Compound; Symmetry; Method; Result
VB3; R-3m; DFT (PBEsol); average volume per atom 8 A^3/atom
Hf5Cd; P4/mmm; HSE06 hybrid DFT; average volume per atom 22 A^3/atom
ordered CaZnSi0.5Ge0.5; P-6m2; PET-OMAD-S (machine-learned potential); average volume per atom 21 A^3/atom
K2MgZrS4; P2/m; GW (G₀W₀@HSE06); calculated band-gap energy 2.9 eV